formula  symmetry  case  experimental value  functional  remark  result
AgCuAl  Imm2  (010) surface, 6.3 Å film  -  PBE  -  workfunction 3.8 eV
CuZnSe2(11-20) surface  R3m, rhombohedral  4.0 Å thick film  -  PBE  -  specific surface energy 0.3 J/m²
fluorite CdF2(111) surface  -  9.5 Å thick film  -  PBEsol  doubtful: it includes the strain energy of another functional's geometry  specific surface energy 0.6 J/m²
TeS3(111) surface  Im-3m, cubic  6.4 Å thick film  -  PBE  -  electronic DOS in a window of about ±0.2 eV centered on the Fermi energy 0.810 states/eV per atom
A-type Y2O3  P-3m1, trigonal  -  Y2O3 (α, Ia-3): formation enthalpy = -1905.4 kJ/mol (298 K)  LDA  -  E_form -3.9 eV atom⁻¹
ordered Sn0.25Ge0.5Si0.25O2  P-1, triclinic  -  -  PBEsol  -  average volume per atom 10 A^3/atom
CdS  -  (11-20)-oriented film, ca. 8 Å thick  -  PBEsol  -  ionization potential (IP) 6.1 eV
rhombohedral GeSe  -  neutral Se_Ge, 32-atom simulation cell, Ge-rich chemical potentials  -  PBE  doubtful: it includes the strain energy of another functional's geometry  formation enthalpy 2.0 eV